DFT results

When tetragonal CaNi4Sb2 in P4_2/mnm is calculated with PBEsol, the C33 is 206.4 GPa, the C44 is 61.25 GPa, the Poisson's ratio (Voigt–Reuss–Hill average) is 0.332, the longitudinal wave speed cL in a polycrystal is 4.814 km/s, the transverse wave speed cT in a polycrystalline solid is 2.412 km/s and the Debye temperature (elastic) is 320.3 K.
When CaPd2PAs in I4mm is calculated with PBEsol, the C33 is 177.8 GPa, the C44 is 45.43 GPa, the Poisson's ratio (Voigt–Reuss–Hill average) is 0.340, the longitudinal wave speed cL in a polycrystal is 4.914 km/s, the transverse wave speed cT in a polycrystalline solid is 2.417 km/s and the Debye temperature (elastic) is 312.1 K.
When tetragonal Rh5Pt3 in P4/mmm is calculated with PBEsol, the C33 is 429.6 GPa, the C44 is 166.9 GPa, the Poisson's ratio (Voigt–Reuss–Hill average) is 0.294, the longitudinal wave speed cL in a polycrystal is 5.441 km/s, the transverse wave speed cT in a polycrystalline solid is 2.940 km/s and the Debye temperature (elastic) is 404.7 K.
We ran PBEsol on MgY4Zn2Al in R-3m and found that its C33 is 126.3 GPa, its C44 is 26.83 GPa, its Poisson's ratio (Voigt–Reuss–Hill average) is 0.276, its longitudinal wave speed cL in a polycrystal is 4.577 km/s, its transverse wave speed cT in a polycrystalline solid is 2.547 km/s and its Debye temperature (elastic) is 296.0 K.
We ran r²SCAN on tetragonal CaAlSi in I4_1md and found that its C33 is 165.5 GPa, its C44 is 45.33 GPa, its Poisson's ratio (Voigt–Reuss–Hill average) is 0.207, its longitudinal wave speed cL in a polycrystal is 7.294 km/s, its transverse wave speed cT in a polycrystalline solid is 4.433 km/s and its Debye temperature (elastic) is 520.4 K.
We ran PBEsol on TaIr4Al5 in P4/mmm and found that its C33 is 303.9 GPa, its C44 is 141.7 GPa, its Poisson's ratio (Voigt–Reuss–Hill average) is 0.271, its longitudinal wave speed cL in a polycrystal is 5.444 km/s, its transverse wave speed cT in a polycrystalline solid is 3.051 km/s and its Debye temperature (elastic) is 420.1 K.
When CaC6 in P63/mmc is calculated with HSE06, the C33 is 110.7 GPa, the C44 is 17.57 GPa and the Poisson's ratio (Voigt–Reuss–Hill average) is 0.234.
When TiIrSi in P-6m2 is calculated with HSE06, the C33 is 370.9 GPa, the C44 is 75.86 GPa, the Poisson's ratio (Voigt–Reuss–Hill average) is 0.320, the longitudinal wave speed cL in a polycrystal is 5.884 km/s, the transverse wave speed cT in a polycrystalline solid is 3.029 km/s and the Debye temperature (elastic) is 417.3 K.
We ran PBEsol on CdZn4O5 in I-4 and found that its C33 is 159.8 GPa, its C44 is 54.08 GPa, its Poisson's ratio (Voigt–Reuss–Hill average) is 0.386, its longitudinal wave speed cL in a polycrystal is 5.475 km/s, its transverse wave speed cT in a polycrystalline solid is 2.358 km/s and its Debye temperature (elastic) is 341.7 K.
When YSi2TaO8 in I-4m2 is calculated with PBEsol, the C33 is 485.5 GPa, the C44 is 94.33 GPa, the Poisson's ratio (Voigt–Reuss–Hill average) is 0.302, the longitudinal wave speed cL in a polycrystal is 7.809 km/s, the transverse wave speed cT in a polycrystalline solid is 4.160 km/s and the Debye temperature (elastic) is 622.2 K.
When PdPbF6 in R-3m is calculated with PBEsol, the C33 is 144.9 GPa, the C44 is 24.87 GPa, the Poisson's ratio (Voigt–Reuss–Hill average) is 0.378, the longitudinal wave speed cL in a polycrystal is 3.551 km/s, the transverse wave speed cT in a polycrystalline solid is 1.573 km/s and the Debye temperature (elastic) is 222.9 K.
When RbK2PtO4 in I-4m2 is calculated with PBEsol, the C33 is 39.30 GPa, the C44 is 11.58 GPa, the Poisson's ratio (Voigt–Reuss–Hill average) is 0.278, the longitudinal wave speed cL in a polycrystal is 3.611 km/s, the transverse wave speed cT in a polycrystalline solid is 2.004 km/s and the Debye temperature (elastic) is 253.9 K.
We ran HISS on tetragonal CaY2AlO in P4/mmm and found that its C33 is 140.8 GPa, its C44 is 64.47 GPa, its Poisson's ratio (Voigt–Reuss–Hill average) is 0.201, its longitudinal wave speed cL in a polycrystal is 6.251 km/s, its transverse wave speed cT in a polycrystalline solid is 3.824 km/s and its Debye temperature (elastic) is 454.0 K.
We ran PBEsol on LaCuAlSi2 in I-4m2 and found that its C33 is 144.1 GPa, its C44 is 40.63 GPa, its Poisson's ratio (Voigt–Reuss–Hill average) is 0.299, its longitudinal wave speed cL in a polycrystal is 5.536 km/s, its transverse wave speed cT in a polycrystalline solid is 2.967 km/s and its Debye temperature (elastic) is 378.7 K.
We ran PBEsol on tetragonal Sc4Ru3Si in P4/mmm and found that its C33 is 218.5 GPa, its C44 is 60.68 GPa, its Poisson's ratio (Voigt–Reuss–Hill average) is 0.307, its longitudinal wave speed cL in a polycrystal is 5.844 km/s, its transverse wave speed cT in a polycrystalline solid is 3.084 km/s and its Debye temperature (elastic) is 406.1 K.
When Zr4NbC5 in I4/mmm is calculated with HSE06, the C33 is 551.6 GPa, the C44 is 189.9 GPa and the Poisson's ratio (Voigt–Reuss–Hill average) is 0.189.
We ran PBEsol on tetragonal La5AgIn4 in P4/mmm and found that its C33 is 72.97 GPa, its C44 is 35.26 GPa, its Poisson's ratio (Voigt–Reuss–Hill average) is 0.338, its longitudinal wave speed cL in a polycrystal is 3.186 km/s, its transverse wave speed cT in a polycrystalline solid is 1.576 km/s and its Debye temperature (elastic) is 172.1 K.
When trigonal TiV3C2P2 in P3m1 is calculated with PBEsol, the C33 is 412.6 GPa, the C44 is 226.5 GPa, the Poisson's ratio (Voigt–Reuss–Hill average) is 0.220, the longitudinal wave speed cL in a polycrystal is 9.123 km/s, the transverse wave speed cT in a polycrystalline solid is 5.464 km/s and the Debye temperature (elastic) is 806.8 K.
We ran PBEsol on KCdSbCl6 in P312 and found that its C33 is 12.66 GPa, its C44 is 6.09 GPa, its Poisson's ratio (Voigt–Reuss–Hill average) is 0.331, its longitudinal wave speed cL in a polycrystal is 2.732 km/s, its transverse wave speed cT in a polycrystalline solid is 1.373 km/s and its Debye temperature (elastic) is 146.7 K.
When Ti3WNi2 in P4/mmm is calculated with PBEsol, the C33 is 245.7 GPa, the C44 is 57.59 GPa, the Poisson's ratio (Voigt–Reuss–Hill average) is 0.357, the longitudinal wave speed cL in a polycrystal is 5.374 km/s, the transverse wave speed cT in a polycrystalline solid is 2.538 km/s and the Debye temperature (elastic) is 352.9 K.
We ran PBEsol on rhombohedral Ti2InS in R-3m and found that its C33 is 177.6 GPa, its C44 is 61.31 GPa and its Poisson's ratio (Voigt–Reuss–Hill average) is 0.281.
We ran PBEsol on tetragonal Pt2Cu3 in P4_2/m and found that its C33 is 280.4 GPa, its C44 is 94.25 GPa, its Poisson's ratio (Voigt–Reuss–Hill average) is 0.364, its longitudinal wave speed cL in a polycrystal is 4.458 km/s, its transverse wave speed cT in a polycrystalline solid is 2.064 km/s and its Debye temperature (elastic) is 295.1 K.
We ran PBEsol on hexagonal Ti7Ni3 in P6_3mc and found that its C33 is 153.1 GPa, its C44 is 27.57 GPa, its Poisson's ratio (Voigt–Reuss–Hill average) is 0.429, its longitudinal wave speed cL in a polycrystal is 5.396 km/s, its transverse wave speed cT in a polycrystalline solid is 1.902 km/s and its Debye temperature (elastic) is 262.2 K.
We ran PBEsol on KLiTlSb in R3m and found that its C33 is 20.26 GPa, its C44 is 7.44 GPa, its Poisson's ratio (Voigt–Reuss–Hill average) is 0.285, its longitudinal wave speed cL in a polycrystal is 2.478 km/s, its transverse wave speed cT in a polycrystalline solid is 1.358 km/s and its Debye temperature (elastic) is 143.1 K.
We ran r²SCAN on tetragonal VHg2Ga in P4/mmm and found that its C33 is 148.0 GPa, its C44 is 45.28 GPa, its Poisson's ratio (Voigt–Reuss–Hill average) is 0.337, its longitudinal wave speed cL in a polycrystal is 3.654 km/s, its transverse wave speed cT in a polycrystalline solid is 1.812 km/s and its Debye temperature (elastic) is 232.5 K.
When rhombohedral Y4Zn3Sn in R-3m is calculated with PBEsol, the C33 is 128.2 GPa, the C44 is 32.76 GPa, the Poisson's ratio (Voigt–Reuss–Hill average) is 0.277, the longitudinal wave speed cL in a polycrystal is 4.348 km/s, the transverse wave speed cT in a polycrystalline solid is 2.415 km/s and the Debye temperature (elastic) is 282.4 K.
We ran PBEsol on tetragonal MgNi2Si2 in I4/mmm and found that its C33 is 216.5 GPa, its C44 is 30.16 GPa, its Poisson's ratio (Voigt–Reuss–Hill average) is 0.401, its longitudinal wave speed cL in a polycrystal is 5.949 km/s, its transverse wave speed cT in a polycrystalline solid is 2.421 km/s and its Debye temperature (elastic) is 340.4 K.
When tetragonal Sc2TiZn3 in P4/mmm is calculated with PBEsol, the C33 is 128.0 GPa, the C44 is 82.61 GPa, the Poisson's ratio (Voigt–Reuss–Hill average) is 0.281, the longitudinal wave speed cL in a polycrystal is 5.418 km/s, the transverse wave speed cT in a polycrystalline solid is 2.993 km/s and the Debye temperature (elastic) is 386.8 K.
We ran r²SCAN on Al2Se2Te in I41md and found that its C33 is 45.51 GPa, its C44 is 20.87 GPa, its Poisson's ratio (Voigt–Reuss–Hill average) is 0.210, its longitudinal wave speed cL in a polycrystal is 3.671 km/s, its transverse wave speed cT in a polycrystalline solid is 2.224 km/s and its Debye temperature (elastic) is 238.5 K.
We ran PBEsol on tetragonal Rh2AgZn3 in P4/mmm and found that its C33 is 222.1 GPa, its C44 is 88.27 GPa, its Poisson's ratio (Voigt–Reuss–Hill average) is 0.324, its longitudinal wave speed cL in a polycrystal is 4.901 km/s, its transverse wave speed cT in a polycrystalline solid is 2.499 km/s and its Debye temperature (elastic) is 347.9 K.
We ran HISS on Ca2NiAgC in P4/mmm and found that its C33 is 281.4 GPa, its C44 is 21.44 GPa and its Poisson's ratio (Voigt–Reuss–Hill average) is 0.262.
When hexagonal V2ZnN in P6_3/mmc is calculated with PBEsol, the C33 is 299.6 GPa, the C44 is 112.4 GPa, the Poisson's ratio (Voigt–Reuss–Hill average) is 0.238, the longitudinal wave speed cL in a polycrystal is 7.163 km/s, the transverse wave speed cT in a polycrystalline solid is 4.202 km/s and the Debye temperature (elastic) is 617.3 K.